CaPd6Cu6 [#71] by r2SCAN => reflectivity for light of wavelength 450 nm 51 %, reflectivity for light of wavelength 550 nm 55 %, reflectivity for light of wavelength 633 nm 59 %, reflectivity for light of wavelength 650 nm 60 %
Li2AgCrF8 [Cmmm] by r²SCAN+U => main component Vzz of the EFG tensor at Li -0.042 ×10²¹ V/m², Li quadrupolar asymmetry parameter ηQ 0.69, magnitude of the Li quadrupole coupling constant 0.041 MHz, maximum lithium nuclear quadrupole resonance (NQR) frequency 0.022 MHz, main component Vzz of the EFG tensor at Ag 12.2 ×10²¹ V/m², Ag quadrupolar asymmetry parameter ηQ 0.36